We ran r2SCAN+rVV10 on monoclinic ordered ZnBe$_4$Se$_{3.5}$S$_{1.5}$ (space group P2, No. 3) and found that its ΔE$_f$ is -0.98 eV atom⁻¹.

When monoclinic InGa$_2$Te$_3$ (space group C2/m, No. 12) is calculated with r2SCAN+rVV10, the ΔE$_f$ is -0.41 eV atom⁻¹.

When CsZn2AlTe4 (space group P3_221, #154) is calculated with HSE06+D3, the ΔE$_f$ is -0.64 eV atom⁻¹.

When PtTlBi (space group F-43m) is calculated with r2SCAN+rVV10, the ΔE$_f$ is -0.12 eV atom⁻¹.

When rhombohedral Ba$_6$Ca$_2$As$_2$Te$_5$ (space group R$\bar{3}$m, No. 166) is calculated with r2SCAN+rVV10, the ΔE$_f$ is -1.88 eV atom⁻¹.

We ran r2SCAN on rhombohedral BiSc$_3$(BO$_3$)$_4$ (space group R$\bar{3}$, No. 148) and found that its ΔE$_f$ is -2.95 eV atom⁻¹.

We ran PBEsol on cubic Ir$_3$Ge$_7$ (space group Im$\bar{3}$m, No. 229) and found that its ΔE$_f$ is -0.32 eV atom⁻¹.

We ran r2SCAN on triclinic CsTl$_3$Zn$_2$B$_4$O$_{10}$ (space group P$\bar{1}$, No. 2) and found that its ΔE$_f$ is -1.97 eV atom⁻¹.

When tetragonal Hf$_2$N$_2$Po (space group P4$_2$/nmc, No. 137) is calculated with r2SCAN, the ΔE$_f$ is -1.53 eV atom⁻¹.

When RbBiS2 (space group R-3m) is calculated with HSE06+D3, the ΔE$_f$ is -0.91 eV atom⁻¹.

We ran r2SCAN+rVV10 on orthorhombic TlPbCl$_3$ (space group Pnma, No. 62) and found that its ΔE$_f$ is -1.33 eV atom⁻¹.

When CsC8Te (space group P-1) is calculated with r2SCAN+rVV10, the ΔE$_f$ is -0.18 eV atom⁻¹.

We ran r2SCAN+rVV10 on tetragonal Ag$_2$PbBeS$_4$ (space group I$\bar{4}$, No. 82) and found that its ΔE$_f$ is -0.41 eV atom⁻¹.

We ran r2SCAN on rhombohedral Sc$_2$ZrTlP$_2$Se$_2$ (space group R$\bar{3}$m, No. 166) and found that its ΔE$_f$ is -1.53 eV atom⁻¹.

We ran r2SCAN on monoclinic LiMg$_2$Zn$_3$Be$_3$ScSe$_{10}$ (space group Pm, No. 6) and found that its ΔE$_f$ is -1.13 eV atom⁻¹.

When monoclinic Ba$_2$Ca$_2$Cu$_2$Ga$_2$O$_6$SeS (space group P2$_1$/m, No. 11) is calculated with HSE06+D3, the ΔE$_f$ is -2.15 eV atom⁻¹.